At the r2SCAN on HSE06 geometries level, B on C's site next to Ga on Si's site in 4H-SiC [P63mc] (4H polytype, charge -1, spin 1/2, on the hexagonal site of Si and the quasi-cubic site of C, about Cs symmetry) shows a total boron spin population of 0.41 electrons, a total carbon spin population of 0.36 electrons, a total gallium spin population of 0.14 electrons and a total silicon spin population of 0.08 electrons.

At the r2SCAN on HSE06 geometries level, a N-on-B antisite defect adjacent to a B-site vacancy (NB–VB) in hexagonal boron nitride (at the measured lattice, charge +1, spin 1, about C2v symmetry) shows a total boron spin population of 0.29 electrons and a total nitrogen spin population of 1.71 electrons.